Computed values

- LiLa2RuO6 (P21/c), +2% uniaxial strain along [100]: AM05 (remark: doubtful: the gap is so narrow that the bands may be crossed or inverted) theoretical bandgap energy 0.14 eV
- dicobalt boride (P63/mmc), on the lattice of Pt2B: HSE theoretical bandgap energy 0.00 eV; vs observed: unstrained Co2B (I4/mcm): band gap 0 eV (a metal, no gap)